First-principles data

[DFT-PBEsol] Gd2AuSn4 in P-4m2, +1.2% uniaxial strain parallel to [100]: volume = 25.6 Å³/atom